{"compound": "Cu3LuO4", "space_group": "Pm-3n, No. 223", "method": "DFT-r2SCAN", "E_f [eV per atom]": -1.6}
{"compound": "tetragonal Ni2BaAs2", "space_group": "I4/mmm, No. 139", "method": "DFT-PBE", "E_f [eV per atom]": -0.7}
{"compound": "FeBr2·2H2O", "space_group": "C2/m, No. 12", "method": "r2SCAN+U+rVV10", "E_f [eV per atom]": -1.0}
{"compound": "Ni7O8", "space_group": "P4/mmm, No. 123", "method": "r2SCAN+U", "E_f [eV per atom]": -1.1}